Calculated properties

Mg4Te2I3Br (Cm) was studied in r²SCAN+D3(BJ), where its average of the 6 shortest interatomic distances from the Te site equals 2.944 Å.